| Compound | Symmetry | System | Functional | Remark | Ideal work of separation to form two relaxed surfaces [J/m²] |
|---|---|---|---|---|---|
| Al | Fm3̄m | decohesion at a (111) layer of niobium atoms substituting for aluminum, Γ_Nb = 3.63 nm⁻² (1 per 4 primitive 2D cells), cell charge q = 0, cleaved between atomic planes spaced by 2.30 Å | r2SCAN+rVV10 on r2SCAN geometries | not checked against measurements | 2.40 |